Computed values

Formula & Symmetry & Case & Functional & Remark & Result \\
\hline
α-quartz germanium dioxide & - & P$_\text{Ge}$–v$_\text{O}$ center, charge -1, C1 symmetry, local vibrational mode: the 4th highest of 7, in a phonon gap & r2SCAN & - & mode kinetic energy fraction on the smaller contributor of 2 nearby Ge atoms 0.03; angle between the c axis and the displacement of the defect P atom 81 ° \\
cubic SrTiO$_{3}$ (Pm-3m) doped with Ge on 3.7% of the Ti sites (6.2×10²⁰ cm⁻³) & - & periodically repeated neutral dopants, lattice constants fixed at the undoped r2SCAN values, no SOC & LAK on r2SCAN geometries & not checked against measurements & VBM shift upon doping, with host-core alignment 0.009 eV; fraction of spectral weight preserved at the valence band edge 100 %; fraction of the valence band edge state on germanium 0.0 %; E$_{C}$(doped) − E$_{C}$(undoped) with the host cores aligned 0.023 eV; fraction of spectral weight preserved at the conduction band edge 88 %; Ge share of the CB edge 0.0 % \\
Mg at the Σ13 (510)[001] symmetric tilt grain boundary in fcc Al & - & 0.82 solute atoms per nm² & RPBE & the same calculation in r2SCAN missed its lab check & segregation energy at the most stable site, relative to the most stable site in bulk Al (negative = bound) -0.53 eV \\
reaction Ti(CH3)Cl3* → TiCl3* + CH3* on Si-terminated C54-TiSi2(111) precovered with 8.8 CH3 per nm² & - & A = 1.36 nm² & rev-vdW-DF2 & this method missed its lab check on clean surfaces' barriers; the surface itself rearranges; an adsorbed state may be short-lived; it may split as it lands; the layer rearranges into a higher form than its reference, and a lower one may exist; may include a further rebuilding of the surface; only an estimate, as no saddle converged & activation energy (E$_{a}$) relative to the adsorbed reactant state 2.35 eV \\
Ni(CH2CHCH2)2 adsorbed on Si-terminated NiSi2(111) precovered with 7.8 Cl per nm² & - & 1.15 nm² cell & rev-vdW-DF2 & it may split as it lands & net atoms-in-molecules (AIM) charge of the adsorbate 0.28 e; ΔΦ$_{ads}$ -0.87 eV; largest harmonic frequency of the adsorbed species 3117 cm⁻¹ \\
ZB ZnS(110) at a coverage of 1 H$_{2}$S per top-layer Zn (2/3 as H$_{2}$S*, 1/3 as SH* + H*) & - & band of the scissor of SH2 bonded to Zn (3 modes per cell) at the reacting site before the step S-H* + HfCl4 → S-HfCl3* + HCl, simulation cell of 1.2 nm² & r2SCAN+rVV10 & not checked against measurements & IR intensity per cell with the field normal to the surface 2.5 km/mol \\
alpha-gallium nitride & - & Ge$_\text{Ga}$–Li$_\text{Ga}$ center, μ$_{tot}$(q = +1) = 2 μB, μ$_{tot}$(q = 0) = 1 μB & r2SCAN & one charge would lose its carrier to a band & ΔQ (+1/0) 1.17 amu^½ Å; largest atom displacement on changing charge state, +1/0 0.14 Å \\
monoclinic gallium oxide & - & Zn$_\text{Ga}$–Zn$_\text{Ga}$ center, charge -1, spin 1/2, on the Ga site with 4 O at a mean 1.84 Å and the Ga site with 4 O at a mean 1.84 Å, about Cs symmetry, nucleus: Ga with 6 O at 1.89 to 2.11 Å, 3.54 Å from the atom with the most spin & HSE06 & the isotropic part lacks core polarization & isotropic hyperfine parameter a(⁶⁹Ga) -4.01 MHz; anisotropic part (A∥ − a$_{iso}$)/2 of the ⁶⁹Ga hyperfine interaction 0.42 MHz \\
gaseous HfCp2F2 & - & name: bis(cyclopentadienyl)difluorohafnium & G0W0@ωB97X-D3(BJ)//ωB97X-D3(BJ) & not checked against measurements & BE of occupied level 1 (levels counted from the highest, degeneracies grouped) 8.8 eV; BE of occupied level 2 (levels counted from the highest, degeneracies grouped) 9.3 eV; BE of occupied level 3 (levels counted from the highest, degeneracies grouped) 9.3 eV; BE of occupied level 4 (levels counted from the highest, degeneracies grouped) 9.9 eV; BE of occupied level 5 (levels counted from the highest, degeneracies grouped) 13.0 eV; BE of occupied level 6 (levels counted from the highest, degeneracies grouped) 13.2 eV \\
OH/NH-terminated β-Si$_{3}$N$_{4}$(0001) (6.0 OH nm⁻², 6.0 NH nm⁻²) & - & loss peak (mostly the N-H stretch of hydrogen-bonded NH bonded to two Si) in the infrared difference spectrum (after less before, reacting groups only, field normal to the surface, 20 cm-1 line width) of the step O-H* + HfCl4 → O-HfCl3* + HCl, simulation cell of 1.5 nm² & r2SCAN+rVV10 & not checked against measurements; the product may have lower forms & I$_{IR}$ lost per cell (one line of equal height) 20 km/mol \\
a-GaZnO (Ga:Zn = 1:5) & - & Zn atom (bonded to 4 O; 3.15 Å from the defect) at an O vacancy holding one H (charge +1; as H on metal; the missing O was bonded to 5 Zn; nearest metals Zn at 2.1 Å, Zn at 2.1 Å, Zn at 2.4 Å, Zn at 2.4 Å and Zn at 2.8 Å) & r2SCAN & such values missed their lab check; a learned potential made the glass & ⁶⁷Zn NMR quadrupolar coupling parameter C_Q 18.1 MHz; quadrupolar asymmetry parameter η$_{Q}$ 0.06 \\
bixbyite lanthanum oxide & - & Ru$_\text{i}$, chemical potentials referenced to the elemental phases & HSE06 & a lower state may be missing; a hybrid suits this metal reservoir poorly; not checked against measurements & defect formation energy at the valence band maximum (q = 0) 4.01 eV \\
monoclinic zirconia & P2$_{1}$/c & Cl$_\text{O}$–Hf$_\text{Zr}$ center, charge +1, on the O site with 3 Zr at 2.05 to 2.16 Å, atom: O with 1 Hf at 2.03 Å and 3 Zr at 2.16 to 2.29 Å, 2.0 Å from the defect & PBEsol ΔSCF on r2SCAN geometries & such values missed their lab check & O 1s XPS chemical shift vs. the equivalent site in the defect-free crystal 0.59 eV; O 1s binding energy minus its site-averaged value in the defect-free lattice 0.81 eV \\
gaseous GaCl(PH3) & - & name: chloro(phosphine)gallium & binary-encounter-Bethe (BEB) theory on G0W0 levels//ωB97X-D3(BJ) & not checked against measurements & total ionisation cross section σ$_{ion}$ for 10 eV electrons 0.172 Å²; total ionisation cross section σ$_{ion}$ for 12 eV electrons 1.01 Å²; total ionisation cross section σ$_{ion}$ for 15 eV electrons 2.90 Å²; total ionisation cross section σ$_{ion}$ for 20 eV electrons 6.03 Å²; total ionisation cross section σ$_{ion}$ for 30 eV electrons 9.75 Å²; total ionisation cross section σ$_{ion}$ for 50 eV electrons 12.2 Å² \\
hydroxylated ($\bar{1}$11)-oriented monoclinic HfO$_{2}$ surface with 2.3 × 10¹⁴ terminal and 2.3 × 10¹⁴ bridging OH per cm² & - & band of the O-H stretch of OH bonded to Hf (one mode per cell) at the reacting site before the step O-H* + TiCl4 → O-TiCl3* + HCl, simulation cell of 1.3 nm² & r2SCAN+rVV10 & - & mean length of the bonds involved in the stretch 0.961 Å; longitudinal interatomic force constant (Cartesian IFC) of the bond 49.7 eV/Å² \\
amorphous In-Zn oxide (In:Zn = 1:5) & - & Zn atom (bonded to 4 O; 2.51 Å from the defect) at interstitial H (charge -1; as a hydroxyl; nearest metals Zn at 2.5 Å, Zn at 2.5 Å, Zn at 2.6 Å, Zn at 2.7 Å and In at 2.9 Å) & r2SCAN & such values missed their lab check; a learned potential made the glass; it may ionize in a larger cell; metals trap two of the electrons, and in HSE06 such forms are almost never as stable as charge +1; includes a lasting rearrangement of the glass & ⁶⁷Zn NMR quadrupolar coupling parameter C_Q 20.6 MHz; quadrupolar asymmetry parameter η$_{Q}$ 0.86 \\
molybdenum mononitride & Pnma & F$_\text{i}$ diffusion, slowest direction, parallel to [100] & r2SCAN + harmonic transition-state theory & not checked against measurements; the small cell strains the saddle, raising its energy; most of the impurity would be trapped at vacancies, so a measured diffusivity would be lower & log10 of the diffusion coefficient in m²/s at 100 °C -40.7; log10 of the diffusion coefficient in m²/s at 400 °C -25.1; log10 of the diffusion coefficient in m²/s at 800 °C -17.8; diffusion E$_{a}$ (local Arrhenius slope, 400 °C) 2.59 eV; log10 of the diffusion pre-exponential factor D$_{0}$ (m²/s) at 400 °C -5.7 \\
an interstitial N2 molecule in amorphous In-Ga oxide (In:Ga = 1:2) & - & mean over sites beside voids & DD-PBE0 & a learned potential made the glass; not checked against measurements; a lower hop is often missed; one hop doesn't show how mobile it is & minimum activation energy for a single N$_{2}$ diffusion jump in the 0 charge state 1.72 eV \\
a-GaZnO (Ga:Zn = 1:1) & - & O atom (bonded to 2 Ga and 1 Zn; 2.78 Å from the defect) at interstitial H (charge -1; as H on metal; nearest metals Ga at 1.6 Å, Zn at 2.1 Å, Ga at 2.9 Å, Zn at 3.0 Å and Zn at 3.3 Å) & r2SCAN & not checked against measurements; a learned potential made the glass; usually not the lowest form at this charge; without the cell's charged background, about 0.2 eV higher per unit of positive charge; with the core hole its sign may differ & initial-state O 1s core-level binding energy shift relative to the O average in the defect-free film -0.22 eV; O 1s binding energy shift in the initial-state approximation, relative to the same atom without the defect -0.30 eV \\
single iron adatom at an A-type step, with its square microfacet, on Hf(0001) & - & - & r2SCAN+rVV10 & this method missed its lab check on barriers; functionals disagree on its spin; the slab's magnetism may be an artefact & activation energy for adatom hopping on the upper terrace 0.109 eV; diffusion barrier for hopping along the lower step edge 0.559 eV; barrier for adatom descent by rolling over the step edge, from the upper-edge site 0.621 eV; Ehrlich–Schwoebel barrier for hopping (step-descent saddle energy minus terrace saddle energy) 0.402 eV; interlayer diffusion barrier by the exchange (push-out) mechanism, from the upper step edge 0.621 eV; Ehrlich–Schwöbel barrier via atomic exchange (saddle-point energy at the step minus that on the terrace) 0.402 eV \\
polar orthorhombic (Pca21) HfO2 with N on 3.12% of the anion sites and H on 3.12% of the anion sites & - & stress-free, Hf32O60N2H2 cell, uniform polarization reversal through the tetragonal structure & r2SCAN+rVV10 & not checked against measurements & polarization reversal barrier 78.8 meV per formula unit; energy offset of the reversed-polarization state from the starting state, without dopant migration 15.1 meV per formula unit; c-axis spontaneous polarization, half the polarization change on switching 50.7 μC/cm² \\
amorphous In-Zn oxide (In:Zn = 1:3) & - & O atom (bonded to 2 In and 2 Zn; 3.83 Å from the defect) at an O vacancy holding two H (charge +2; as one H on metal and a hydroxyl; the missing O was bonded to 3 In and 1 Zn; nearest metals Zn at 1.7 Å, In at 2.0 Å, In at 2.6 Å, In at 3.0 Å and In at 3.6 Å) & HSE06 on r2SCAN geometries & such values missed their lab check; a learned potential made the glass & ¹⁷O quadrupole coupling constant (C_Q) 2.40 MHz \\
surface dissociation step SiH$_{2}$I$_{2}$* + * → SiH$_{2}$I* + I* on Co/Si-terminated CoSi$_{2}$(110) & - & - & harmonic transition-state theory on r2SCAN+rVV10//rev-vdW-DF2 & the same calculation in rev-vdW-DF2 missed its lab check on barriers; it probably has a faster way to split & log10 of the forward rate constant in s⁻¹ at 200 °C 9.3; log10 of the forward rate constant in s⁻¹ at 300 °C 9.9; log10 of the forward rate constant in s⁻¹ at 400 °C 10.3; 300 °C reverse rate constant per site at unit coverages, log10(k/s⁻¹) -2.4; log10 of the reaction probability per incident gas molecule at 300 °C 0.0 \\
h-boron nitride & - & C$_\text{N}$–H$_\text{i}$ center, spin-1/2 defect with charge -1, symmetry close to C3v, in the experimental host lattice & r2SCAN on HSE06 geometries & this charge is never the stable one & spin population summed over all B atoms 0.66 electrons; spin population summed over all C atoms 0.07 electrons; spin population summed over all H atoms 0.19 electrons; spin population summed over all N atoms 0.08 electrons \\
reaction CO* → C* + O* on Si-terminated tetragonal WSi2(112) precovered with 9.6 CO per nm² & - & A = 1.24 nm² & rev-vdW-DF2 & this method missed its lab check on clean surfaces' barriers; the layer has a lower arrangement that the search missed; the surface itself rearranges; the search may have missed a lower arrangement of the layer; may include a further rebuilding of the surface; the layer is metastable & transition-state energy relative to the gas-phase reactant 0.49 eV; transition-state destabilisation relative to the clean surface, both energies referenced to the gas (positive = less stable) 0.47 eV \\
otherwise H-covered Si(001)-2×1 with rebonded SB steps & - & reaction In(CH3)3(g) → In(CH3)2* + CH3* (dissociative adsorption) at two neighbouring rebonded atoms at a step's foot (bare Si and bare Si), 4.73 nm² cell & rev-vdW-DF2//r2SCAN+rVV10 & r2SCAN+rVV10 missed its lab check on barriers; a barrierless path may exist; a lower path may exist & ΔE‡ (from the adsorbed state) 0.25 eV; E$_{TS}$ − E(separated reactants) -0.57 eV; reverse activation barrier E$_{a}$(rev) 2.65 eV; overall reaction barrier, maximum energy rise from any state to a subsequent state 0.25 eV \\
a shorted capacitor of wurtzite AlN (0001) between O-ended RuO2(101) electrodes & - & 8 cation planes thick, rutile RuO2 strained to fit the film, single domain, polarized from bottom to top, with one N moved from the film's outermost layer into the electrode at the top interface, one per 50 Å², neutral cell, planes counted from the interface that the polarization points away from & r2SCAN+rVV10 & not checked against measurements; an electrode reconstructed & layer-projected DOS at the Fermi energy, cation layer 1 0.0087 per eV per cation; layer-projected DOS at the Fermi energy, cation layer 2 0.00076 per eV per cation; layer-projected DOS at the Fermi energy, cation layer 3 8.7e-05 per eV per cation; layer-projected DOS at the Fermi energy, cation layer 4 1.9e-05 per eV per cation; layer-projected DOS at the Fermi energy, cation layer 5 5.2e-05 per eV per cation; layer-projected DOS at the Fermi energy, cation layer 6 0.00052 per eV per cation \\
CH$_{3}$CH(CH$_{2}$)CH$_{3}$ adsorbed on Al/Cu-terminated η2-CuAl(001) (axes b < c < a) & - & - & optB88-vdW//rev-vdW-DF2 & the same calculation in rev-vdW-DF2 missed its lab check & formation energy ΔE$_{f}$ with respect to gaseous CH$_{4}$ and H$_{2}$ 1.58 eV \\
a-InGaO (In:Ga = 1:1) & - & In atom (with a share of the trapped electrons; neighbours O at 2.11, 2.18, 2.22 and 2.32 Å; nearest metal In at 2.96 Å; 2.6 Å from the defect) at interstitial H (charge -1; as a hydroxyl; nearest metals Ga at 2.4 Å, In at 2.5 Å, In at 2.6 Å, Ga at 3.1 Å and In at 3.2 Å) & r2SCAN & not checked against measurements; a learned potential made the glass; metals trap two of the electrons, and in HSE06 such forms are almost never as stable as charge +1; includes a lasting rearrangement of the glass; without the cell's charged background, about 0.2 eV higher per unit of positive charge; with the core hole its sign may differ & initial-state In 1s core-level binding energy shift relative to the In average in the defect-free film 0.29 eV; In 1s binding energy shift in the initial-state approximation, relative to the same atom without the defect 0.40 eV \\
amorphous In-Ga-Zn-O (In:Ga:Zn = 4:1:1) & - & O atom (bonded to 2 In and 1 Ga at 1.86 to 2.12 Å), quenched sample no. 7, free of defects & HSE06 on r2SCAN geometries & such values missed their lab check; a learned potential made the glass & ¹⁷O quadrupole coupling constant (C_Q) 4.35 MHz \\
dissociation of adsorbed CH$_{3}$CH(CH$_{3}$)OH into adsorbed CH$_{3}$CH(CH$_{2}$)OH and H on C$_{2}$H$_{5}$-precovered Ru(0001) (4.9 C$_{2}$H$_{5}$ per nm²) & - & A = 1.02 nm² & rev-vdW-DF2 & this method missed its lab check on clean surfaces' barriers; the layer has a lower arrangement that the search missed; the search may have missed a lower arrangement of the layer; any barrier to entering the layer is left out & transition-state energy relative to the gas-phase reactant 0.30 eV \\
amorphous SiO2 with 2.1 OSiMe3 and 2.1 OH per nm² & - & C atom (in C6H10; bonded to 3 H and C; one of 2 alike) of reacted 3-hexyne (turned into C7H13 (with CH3 from the slab, on Si)), coverage 0.69 per nm² & PBEsol ΔSCF on r2SCAN+rVV10 geometries & its lab check passed, but had no case like this; one small patch, and a learned potential made the glass; the surface is metastable, as it has a lower form; other products may be lower & C 1s binding energy (referenced to the vacuum level of the adsorbate-free surface, calibrated to one measured line) 289.51 eV \\